Calculated properties

Ti3V3C2N4 (C2/m), -1.2% biaxial strain in the (001) plane by DFT-PBE → longest distance from Ti to its first shell of neighbours 2.190 Å, strain normal to the (001) plane 0.665 %
Zr₂CIn MAX phase (P6₃/mmc, No. 194) by DFT-PBEsol → volume 17.9 Å³ per atom